PBE+D3(BJ) predicts that a sheet of PtS2 (space group P-3m1) (4 layers) has a mean distance to the nearest neighbour of 2.393 Å, a height between the outermost atoms of 16.59 Å and a mean spacing of the layers of 4.714 Å.

SevenNet-l3i5 (machine-learned potential) gives Cs2PbSnI5Br (space group Pmmm) a volume of 50 Å³/atom.

PET-MAD-S 1.6 (machine-learned potential) gives Cd2HgS2Se (space group Cm) a lowest optical phonon at the zone centre (negative if imaginary) of 28.05 cm⁻¹.

DFT-PBE predicts that LaRhGe3(100) surface (space group I4mm) (6.7 Å thick layer) has a density of states within about 0.2 eV of the Fermi level of 0.374 states/eV per atom.